## HfN2Zr [#59]
MN15-L results
calculated energy band gap: 0.00 eV